compound, system, functional, remark, result
oxygen vacancy (V_O) in the vicinity of the HfO2/GaAs(110) interface, "d = 3.2 Å from interface 1 (upper GaAs(110)/a-HfO2 interface) into amorphous HfO2, coordinated by 4 Hf", r2SCAN meta-GGA, one site in one model; the same calculation in HSE06 missed its lab check, thermodynamic charge-state transition energy (+1/0) from the valence band top of GaAs 0.25 eV
V_As–H complex near the interface of Al2O3 with Ga-terminated GaAs(001), "1.7 Å into GaAs from interface 1 (cation-terminated top (001) face of GaAs, in contact with Al2O3)", TASK, one site in one model; one charge is only metastable; the passivant doesn't stay bonded at the defect; includes a wider rearrangement of the stack; its depth differs with its charge; the same calculation in HSE06 missed its lab check, thermodynamic charge-state transition energy (+4/+2) from the valence band top of GaAs -0.83 eV; thermodynamic charge-state transition energy (+3/+2) from the valence band top of GaAs -1.76 eV; thermodynamic charge-state transition energy (0/-1) from the valence band top of GaAs 1.77 eV
missing arsenic atom near the interface of Al0.25Ga0.75As coherently grown on GaAs(001), "d = 9.2 Å from interface 1 into GaAs, NN: 4 Ga", HISS, one site in one model; the same calculation in HSE06 missed its lab check, thermodynamic charge-state transition energy (+3/+1) from the valence band top of GaAs 0.17 eV; thermodynamic charge-state transition energy (+1/-1) from the valence band top of GaAs 0.96 eV